ordered Ca4Sn0.5Ge0.5P [#139], P = 3 GPa by HSE06 hybrid DFT → volume per atom 28 Å³ per atom
FeNi2HgN [P4/mmm] by r2SCAN meta-GGA → computed band gap E_g 0.0 eV
MgSbSe2Br [C2/m] by r2SCAN meta-GGA → frequency of the lowest Γ-point optical mode (negative values denote imaginary frequencies) 43.93 cm^-1, directionally averaged lattice thermal conductivity κ_L at 300 K 1.500 W/(m·K), average lattice thermal conductivity of the isotopically pure crystal at 300 K 1.514 W/(m·K)
Zn3GaAlO6 (zinc gallium aluminum oxide) [#160] by GGA-PBEsol → reciprocal of the direction-averaged inverse hole effective mass 1.066 m₀, isotropic shear modulus μ (Hill approximation) 49.82 GPa, Young's modulus (Voigt–Reuss–Hill average) 136.4 GPa, second-order elastic constant C11 242.9 GPa, second-order elastic constant C12 165.5 GPa
BeMg3TeS3 [#160] by PET-MAD-S 1.6 (machine-learned potential) → bulk modulus B_0 58 GPa
zeta-Ti4N3 by PET-MAD-S 1.6 (machine-learned potential) (remark: doubtful: the cell is unstable against strain in DFT) → second-order elastic constant C44 99.26 GPa, ν_VRH 0.263, aggregate compressional wave velocity V_P 8.416 km/s, polycrystalline transverse sound velocity 4.770 km/s, Debye temperature derived from elastic moduli 715.7 K
tungsten(V) oxytribromide [#12], -2% uniaxial strain parallel to [100] by r2SCAN+rVV10 → frequency of the lowest Γ-point optical mode (negative values denote imaginary frequencies) 36.68 cm^-1
TiGaAl intermetallic [#187] by PBEsol+DMFT → largest persistent d-electron local moment in the paramagnet 0.300 μ_B, largest instantaneous d-shell moment m_inst 1.690 μ_B, quasiparticle mass enhancement 1.255
Mo2SSeTe2 [R3m], +2.4% biaxial strain in the (0001) plane, other dimensions held by r2SCAN+rVV10 (remark: without LO-TO splitting) → top zone-centre optical mode 398 cm^-1
Mg2ScAu intermetallic [#216] by HSE06 hybrid DFT → volume per atom 19 Å³ per atom
Mg3Hf2TiIr3Al3 [#44], ε_biax = +1.5% in the (001) plane by MACE-MPA-0 (machine-learned potential) → strain energy 2.571 meV/atom, half-trace of the in-plane stress tensor (compression negative) 1.743 GPa
Ti2Bi5O12 (titanium bismuth oxide) [#12] by HSE06 hybrid DFT → computed band gap E_g 0.0 eV
Bi2O2S [Pnnm], at 8 GPa by GGA-PBEsol (remark: doubtful) → ε(0) 71
PbSnSSe [#160], ε_biax = +1.6% in the (0001) plane by PBE0-1/3 (remark: doubtful: the cells may differ in a second way, such as a distortion that only some of them made, so their differences needn't come from the stated change) → computed band gap E_g 1.4 eV
PbGe3 [P-4m2], on the lattice of SnGe3 by GGA-PBEsol → computed band gap E_g 0.0 eV
Mn3Ga2Al [Cmmm] by HSE06 hybrid DFT → net magnetization 2.0 Bohr magnetons per atom